Simulation summary

rhombohedral Ba₆Rh₂PtAg in R3 by r2SCAN meta-GGA -> elastic shear modulus 8.5 GPa, elastic modulus 22.8 GPa, Poisson's ratio σ 0.35, volumetric mass density 5.64 g/cc, bulk modulus 25.0 GPa, universal anisotropy index A^U 0.23